Fe2CoNi3B6 (Amm2, #38), -2.25% biaxial strain in the (010) plane, other dimensions held by SevenNet-l3i5 (machine-learned potential) → energy relative to the unstrained structure 16.54 meV/atom, average in-plane stress (σxx + σyy)/2 (tensile > 0) -15.52 GPa
FeCoNi2B4 (Pm), -1.2% uniaxial strain along [100] by SevenNet-l3i5 (machine-learned potential) → energy relative to the unstrained structure 0.844 meV/atom, stress along the uniaxial loading direction (positive for tension) -2.813 GPa
TiAl2 (Cmmm), +2.25% uniaxial strain along [001], other dimensions held by MEAM (force field) → energy relative to the unstrained structure 4.947 meV/atom, stress along the uniaxial loading direction (positive for tension) 4.221 GPa
Si2N2O (disilicon dinitride oxide) (Cmc2_1, #36), -2.4% uniaxial strain along [010] by PET-OMat-S (machine-learned potential) → energy relative to the unstrained structure 4.582 meV/atom, stress along the uniaxial loading direction (positive for tension) -5.253 GPa
Ga2AlSbAs2 (Cm, #8), -1% biaxial strain in the (001) plane by PET-MAD-S 1.6 (machine-learned potential) → energy relative to the unstrained structure 1.893 meV/atom, average in-plane stress (σxx + σyy)/2 (tensile > 0) -1.192 GPa
ordered TaAs0.5P0.5 (Imm2, #44), -3% biaxial strain in the (001) plane, other dimensions held by MACE-MPA-0 (machine-learned potential) → energy relative to the unstrained structure 53.44 meV/atom, average in-plane stress (σxx + σyy)/2 (tensile > 0) -18.96 GPa
ferroelectric lithium niobate, -1.6% uniaxial strain along [0001] by GGA-PBEsol → energy relative to the unstrained structure 1.779 meV/atom, stress along the uniaxial loading direction (positive for tension) -3.204 GPa
ordered Mg0.25Cd0.25Zn0.5O (R3m, #160), +1.5% biaxial strain in the (11-20) plane by GGA-PBEsol → energy relative to the unstrained structure 3.137 meV/atom, average in-plane stress (σxx + σyy)/2 (tensile > 0) 3.038 GPa
hexagonal close-packed thulium, -1% uniaxial strain along [11-20] by GGA-PBEsol (remark: doubtful) → energy relative to the unstrained structure -1.689 meV/atom
Cu3TaSe3S (R3m), +1.5% biaxial strain in the (11-20) plane, other dimensions held by GGA-PBEsol → energy relative to the unstrained structure 2.452 meV/atom, average in-plane stress (σxx + σyy)/2 (tensile > 0) 1.356 GPa
ordered Al0.5Ga0.5P (P-4m2, #115), -1.5% uniaxial strain along [110] by DFT-LDA → energy relative to the unstrained structure 1.286 meV/atom, stress along the uniaxial loading direction (positive for tension) -1.349 GPa
ordered CdS0.5Se0.5 (P4/mmm, #123), +2% biaxial strain in the (001) plane, other dimensions held by GGA-PBEsol → energy relative to the unstrained structure 7.967 meV/atom, average in-plane stress (σxx + σyy)/2 (tensile > 0) 3.177 GPa
Ti5Al2C3 (R-3m), +1% uniaxial strain along [1-100] by CHGNet 0.3.0 (machine-learned potential) → energy relative to the unstrained structure 0.510 meV/atom, stress along the uniaxial loading direction (positive for tension) 1.211 GPa
orthorhombic NiGe (Pnma), +2% biaxial strain in the (001) plane by MACE-MPA-0 (machine-learned potential) → energy relative to the unstrained structure 5.682 meV/atom, average in-plane stress (σxx + σyy)/2 (tensile > 0) 3.233 GPa
LiScS2 (R-3m, #166), -3% biaxial strain in the (0001) plane by PET-OMAD-S+D3(BJ) (machine-learned potential) → energy relative to the unstrained structure 14.80 meV/atom, average in-plane stress (σxx + σyy)/2 (tensile > 0) -5.039 GPa
Si7Ge4Sn3 (Cm), +1.2% biaxial strain in the (010) plane by GGA-PBE → energy relative to the unstrained structure 3.065 meV/atom, average in-plane stress (σxx + σyy)/2 (tensile > 0) 1.719 GPa